We ran GGA-PBEsol on the point defect Co(Cu) in NiCu₂AsS₄ (I4̄2m, tetragonal) (on 1 of 8 sublattice sites) and found that its density of states within about 0.4 eV of the Fermi energy is 0.558 states/eV per atom.

We ran HSE on Bi₂ZnBa₂(100) surface (Cmc2₁, orthorhombic) (slab thickness = 7.3 Å) (remark: doubtful: it includes the strain energy of another functional's geometry) and found that its surface energy σ is 0.52 J/m^2.

We ran MACE-MPA-0 (machine-learned potential) on Ti2Pt2Se3STe4 (P1) (remark: doubtful: it includes the strain energy of another functional's geometry) and found that its E_f is -0.66 eV/atom.

When a neutral H interstitial in CsK2ScP2O8 (P-3m1) (28-atom cell) is calculated with GGA-PBEsol (remark: doubtful), the net spin magnetisation per cell is 0.122 Bohr magnetons and the maximum site-projected spin moment is 0.332 Bohr magnetons.

When Ag2Te2S (P-1) is calculated with r²SCAN, the density of states within about 0.4 eV of the Fermi energy is 0.385 states/eV per atom.

We ran GGA-PBEsol on a neutral Al vacancy (site 2 of 5) in Ru2Co2PtAl5 (P4mm) (40-atom cell) and found that its density of states within about 0.4 eV of the Fermi energy is 0.585 states/eV per atom and its maximum site-projected spin moment is 0.000 Bohr magnetons.

We ran PBEsol+DMFT on Co₂YP₂(100) surface (P4/nmm, tetragonal) (slab thickness = 5.8 Å) and found that its largest paramagnetic-state d-shell local moment at long times is 0.455 Bohr magnetons, its max. d-shell μ_inst is 1.478 Bohr magnetons and its quasi-particle mass in units of the bare band mass is 1.489.

We ran SevenNet-l3i5 (machine-learned potential) on Zr₄Mg₅ (I4/mmm, tetragonal) and found that its wavenumber of the lowest-lying optical phonon at the Brillouin zone centre (negative if imaginary) is 109.2 cm-1.

We ran r²SCAN on the point defect Ta(Ca) (11-fold site) in CuCa₂Ge₂ (C2/m, monoclinic) (on 1 of 12 sublattice sites) and found that its substitution energy is 2.45 eV.

When a 2D form of ZrSSe (Pmn2₁, orthorhombic) (5 ML) is calculated with rVV10, the energy of cleavage is 0.38 J/m^2.

We ran DFT-LDA on a neutral Zn vacancy (site 1 of 3) in CdZn3S3Te (Cm) (32-atom cell, from the pure elements) (remark: doubtful: it includes the strain energy of another functional's geometry) and found that its energy of formation is 2.55 eV.

When IrCaSr₃O₆ (R3̄c, rhombohedral) is calculated with r²SCAN, the maximum site-projected spin moment is 0.518 Bohr magnetons.

We ran r²SCAN on NiRu₃Zr₂Ge₃ (Amm2, orthorhombic) and found that its density of states within about 0.4 eV of the Fermi energy is 0.616 states/eV per atom, its G_VRH is 63.58 GPa, its aggregate Young's modulus Y (VRH) is 171.7 GPa, its Poisson's ratio (Hill) is 0.350, its polycrystalline longitudinal sound velocity is 5.532 km/s and its transverse acoustic velocity vT in polycrystalline form is 2.654 km/s.

We ran DFT-LDA on IrFe₂Zr₃ (P4/mmm, tetragonal) and found that its magnetization M is 0.16 μB per atom.

We ran HSE on CoZr₄(010) surface (Ibam, orthorhombic) (slab thickness = 18.9 Å) and found that its E_vac − EF is 3.53 eV.

We ran HSE on Al₃Ni₂CoZr₃ (P6̄2m, hexagonal) and found that its density of states within about 0.4 eV of the Fermi energy is 0.451 states/eV per atom.